Computed values

[r2SCAN ΔSCF] rutile TiO2 [P42/mnm], Ga on Ti's site next to interstitial H, charge 0, atom: Ti with 6 O at 1.85 to 2.13 Å and 1 H at 2.37 Å, 2.4 Å from the defect (remark: such values missed their lab check, which had only other elements): Ti 2p XPS chemical shift relative to the defect-free host = -0.15 eV, initial-state Ti 2p binding-energy shift with respect to the pristine crystal = -0.22 eV, final-state contribution to the Ti 2p core-level shift relative to the perfect crystal = 0.07 eV
[ωB97M-V//ωB97X-D3(BJ)] metathesis reaction SiH(CH3)3 + GeH4 → SiH2(CH3)2 + GeH3CH3 in the gas phase (remark: not checked against measurements): ΔHr(T = 298 K) = 18.6 kJ mol⁻¹, reaction free energy ΔG at 100 °C and 1 bar = 11.9 kJ mol⁻¹, reaction free energy ΔG at 200 °C and 1 bar = 10.1 kJ mol⁻¹, reaction free energy ΔG at 300 °C and 1 bar = 8.3 kJ mol⁻¹, reaction free energy ΔG at 400 °C and 1 bar = 6.6 kJ mol⁻¹
[PBEsol ΔSCF on HSE06 geometries] amorphous Al2O3 on amorphous InGaZn4O7, O atom (bonded to 1 Al at 1.80 Å, 1 Ga at 1.90 Å and 2 Zn at 2.01 to 2.19 Å; 2.6 Å from the defect's centre; 0.4 Å into the amorphous Al2O3 from the interface) at an O vacancy with added N (charge +2; spin moment 1 μB; 0.6 Å into the amorphous InGaZn4O7 from the interface) in a stack (remark: atoms' shifts narrowly missed their lab check; one small model of the interface; includes a wider rearrangement of the stack): O 1s binding energy shift due to initial-state effects, relative to the line averaged over the interior of the amorphous Al2O3 before the defect is introduced = 1.21 eV, ΔBE(O 1s), final-state component, w.r.t. avg. BE inside defect-free a-Al2O3 = -0.71 eV
[HSE06 ΔSCF on r2SCAN geometries] monoclinic HfO2 [P21/c], Ba on Hf's site next to interstitial Cu, charge -3, atom: Ba with 7 O at 2.39 to 2.63 Å and 1 Cu at 2.97 Å, part of the defect (remark: such values missed their lab check, which had only other elements): Ba 3d core-level binding energy shift relative to substitutional Ba on the Hf site in charge state -2 = -0.05 eV
[r2SCAN with semicore states] In-Zn-O in the amorphous phase (In:Zn at. ratio 1:2), Zn atom (bonded to 5 O at 2.02 to 2.19 Å), pristine structure from quench run 6 (remark: such values missed their lab check; a learned potential made the glass): ⁶⁷Zn quadrupole coupling constant (C_Q) = 20.8 MHz
[HSE06] monoclinic gallium oxide, Mg_Ga–S_O complex, charge 0, spin 1/2, on the O site with 3 Ga at a mean 1.91 Å and the Ga site with 6 O at a mean 2.00 Å, about C1 symmetry, nucleus: Ga with 3 O at 1.81 to 1.83 Å and 1 S at 2.21 Å, 2.21 Å from the atom with the most spin (remark: this charge is never the stable one): ⁶⁹Ga quadrupole coupling constant = 24.3 MHz, quadrupolar asymmetry parameter ηQ = 0.53, net unpaired spin inside the atomic Voronoi polyhedron = 0.002 electrons, s contribution to the site's PAW-sphere spin magnetisation = -0.003 electrons, site-projected net spin of p character (PAW sphere) = -0.005 electrons, integrated d spin density inside the atomic PAW sphere = 0.003 electrons
[ωB97M-V//ωB97X-D3(BJ)] gas-phase addition of N2H4 to W((CH3)3CN)2(N(CH3)2)2 giving W((CH3)3CNH)((CH3)3CN)(N(CH3)2)2(NH2NH) (remark: not checked against measurements): Δ‡H at 298 K (singlet PES, referenced to separated reactants) = 74.5 kJ mol⁻¹
[HSE06 band edges on the r2SCAN+rVV10 line-up] MFM capacitor at V = 0 (film: Pca21 Hf0.5Zr0.5O2 (001), both electrodes: TaN (111) with Ta termination), 8 cation planes thick, ordered alloy, rock-salt TaN strained to fit the film, abrupt single-domain model, polarization counted from cubic fluorite, with 1/2 O added and 1/2 H added for each outermost cation at its top interface, polarized toward the top interface (remark: this method missed its lab check; an electrode reconstructed): electron barrier height for polarization directed away from the interface = 1.42 eV, EC − EF at the interface that the polarisation points towards = 1.74 eV, Schottky barrier for holes ΦBp (P away from the contact) = 4.35 eV, hole injection barrier at the electrode to which the polarization points = 4.02 eV
[r2SCAN with HSE06 band edges] MgAl2O4 spinel [Fd-3m], Rh on Mg's site, with the pure elements as reservoirs (remark: not checked against measurements): midgap formation energy = 6.93 eV, favored charge state for the Fermi level at the gap center = 0.00 e
[HSE06 ΔSCF on r2SCAN+rVV10 geometries] fluorinated wurtzite ZnO(0001), with 5.6 bridging F per nm², C atom (in C3H9Si; bonded to 3 H and Si; one of 3 alike) of reacted SiMe3Cl (split into C3H9FSi (with F from the slab, with no bond to the surface) and Cl (on Zn)), adsorbed at a surface density of 0.92 × 10¹⁴ per cm² (remark: not checked against measurements; the slab has an unscreened polarization field; other products may be lower): C 1s binding energy shift relative to C bonded to 3 H and one Si in gas-phase SiMe3Cl = -0.20 eV
[PBEsol] zircon-type ZrSiO4, Cu diffusing interstitially, path: the lowest for long-range travel along one line, charge +2 (remark: the supercell may bias an open shell's anisotropy; not checked against measurements): lowest principal component of the activation elastic dipole tensor, transition state minus the orientation average of the ground state (positive if the crystal expands) = -0.8 eV, middle eigenvalue of ΔP = P_saddle − ⟨P_ground state⟩, with ⟨ ⟩ the average over orientations (positive for lattice expansion) = 1.4 eV, largest principal value of the saddle-point elastic dipole tensor relative to the orientationally averaged ground-state dipole tensor (positive for lattice expansion) = 1.5 eV
[HSE06] N on Si's site with added H near the interface of Si4O5N2 on Si(001), 2.1 Å into the Si from interface 1 (remark: one site in one model; the passivant doesn't stay bonded at the defect; this method missed its lab check): isotropic 29Si hyperfine splitting constant of the atom bearing the most spin density, in the +1 charge state = -244.4 MHz
[HSE06 on r2SCAN geometries] 4H-SiC (P63mc) with Ti on 2.78% of the C sites (1.3×10²¹ cm⁻³), periodic array of neutral dopants, site beside 4 Si (quasi-cubic), at the undoped r2SCAN lattice, site symmetry m, no spin-orbit coupling (remark: not checked against measurements): ratio of free-carrier concentration in the host bands to dopant concentration = 0.00, calculated host bandgap before doping = 3.137 eV
[PBEsol on HSE06 geometries] gallium arsenide, point defect Ir_Ga, charge 0, spin 1, about Cs symmetry, nucleus: As with 1 Ir at 2.40 Å and 3 Ga at 2.45 to 2.49 Å, 2.4 Å from the atom with the most spin, mean of 2 alike (remark: the ground state is unsure): ⁷⁵As nuclear quadrupole coupling constant = 24.0 MHz, net unpaired spin inside the atomic Voronoi polyhedron = 0.128 electrons
[HSE06 on r2SCAN geometries] amorphous mixed oxide of indium, gallium and zinc in the atomic proportions 2:1:1, In atom (bonded to 5 O; 3.90 Å from the defect) at an O vacancy with one H 2.3 Å away (charge -1; as H on metal; the missing O was bonded to 1 In, 1 Ga and 1 Zn; the metals nearest to the vacant site are Ga at 1.6 Å, In at 1.8 Å, Zn at 2.6 Å, Zn at 2.9 Å and Ga at 3.4 Å) (remark: such values missed their lab check, which had only other elements; a learned potential made the glass; metals trap two of the electrons, and in HSE06 such forms are almost never as stable as charge +1): ¹¹⁵In NMR quadrupolar coupling parameter C_Q = -332 MHz
[DD-r2SCAN] aluminum arsenide, Si_Al–V_Al complex, ground-state configuration in each charge state (remark: not checked against measurements): relaxation volume in charge state -1 with the Fermi level at the valence band maximum = -13.6 Å3, relaxation volume of the defect with charge -1, electron chemical potential at the CBM = -10.7 Å3, lower bound over defect orientations of the formation energy change per unit tensile biaxial strain in the (001) plane, charge -1, Fermi level at VBM = 59 meV/%, maximum dE_f/dε over defect orientations for biaxial tensile strain in the (001) plane, q = -1, EF at the VBM = 81 meV/%, minimum ∂E_form/∂ε over orientations, uniaxial tension along [110] with lateral relaxation, charge state -1, Fermi level at Ev = 5 meV/%, formation energy change per unit tensile strain under [110] uniaxial stress, highest value over orientations, q = -1, EF at the valence band maximum = 60 meV/%
[r2SCAN+rVV10//rev-vdW-DF2] reaction MoH2Cp2* → MoH2(Cp)* + (Cp)* on Si-terminated tetragonal MoSi2(112) precovered with 7.3 H per nm², surface cell area 1.65 nm² (remark: the same calculation in rev-vdW-DF2 missed its lab check on clean surfaces' barriers; the surface itself rearranges; the layer rearranges into a higher form than its reference, and a lower one may exist; DFT didn't follow the whole path): activation energy (Ea) relative to the adsorbed reactant state = 2.27 eV, transition-state energy referenced to the vapour-phase reactant = 0.71 eV
[optB86b-vdW on r2SCAN geometries] vanadium nitride [P-6m2, no. 187], vacancy-assisted Mn migration, on the N sublattice, in a pair with one N vacancy (remark: the same calculation in r2SCAN missed its lab check; a lower path may be missing): activation energy for diffusion with a frozen-in vacancy concentration = 2.75 eV
[r2SCAN+rVV10] β-Si3N4(0001) with 6.0 NH2 and 6.0 NH per nm², band of the Si-N stretch of NH2 bonded to Si (mixed with the motion of the slab's own bonds; 4 modes per cell) at the reacting site after the step Mo(CO)6 → Mo(CO)5* + CO, 1.5 nm² cell (remark: such values missed their lab check in r2SCAN+rVV10; the product may have lower forms): intensity-weighted mean harmonic frequency = 849 1/cm, harmonic band position after H → D exchange = 808 1/cm
[HSE06] C on Si's site with added H near the interface of nitrided SiO2 on 4H-SiC(11-20), interface 1, 6.8 Å inside the 4H-SiC (remark: one site in one model; the passivant doesn't stay bonded at the defect; not checked against measurements): passivation reaction energy referenced to H2 molecules, with the Fermi level at midgap of 4H-SiC (negative = exothermic) = 0.77 eV
[r2SCAN with semicore states] Ga-Zn-O in the amorphous phase (Ga:Zn at. ratio 1:1), Ga atom (bonded to 4 O at 1.83 to 1.88 Å) (the higher in coupling of 2 such), pristine structure from quench run 8 (remark: such values missed their lab check; a learned potential made the glass): C_Q(⁷¹Ga) = 14.6 MHz
[harmonic transition-state theory on optB88-vdW//rev-vdW-DF2] the reaction AlClF2* → AlF2* + Cl* on Al/Ru-terminated RuAl(110) (remark: the same calculation in rev-vdW-DF2 missed its lab check on barriers): log10 of the rate constant of the forward reaction in s⁻¹ at 200 °C = 11.3, log10 of the rate constant of the forward reaction in s⁻¹ at 300 °C = 11.5, log10 of the rate constant of the forward reaction in s⁻¹ at 400 °C = 11.7, lg(k_rev/s⁻¹) at 300 °C, site-normalised, unit coverages = 11.8, log10 γ at 300 °C, γ = reaction probability per gas-surface collision = 0.0
[HISS] corundum (alumina), point defect Li_Al, N↑ − N↓ equivalent to 0 μB at q = 0 and 1 μB at q = -1: mass-weighted structural difference ΔQ = (Σ mi ΔR_i²)^½ between charge states 0 and -1 = 4.93 amu^½ Å, largest shift in atomic position between the relaxed 0 and -1 charge states = 0.84 Å
[r2SCAN molecular dynamics] aluminum antimonide [F-43m, no. 216], Al PKA, 144-atom simulation box at 0 K, individual trajectory at recoil energy 7.57 eV, 4 bonded Sb neighbours, impulse along [0.34 0.92 -1] at 49° to the direction towards one of them, Al atom 4.2 Å forward along the recoil axis and 1.1 Å off it: potential energy increase ΔU with respect to the ideal lattice after 404.6 fs = 6.08 eV, potential energy increase ΔU with respect to the ideal lattice after 609.13 fs = 5.69 eV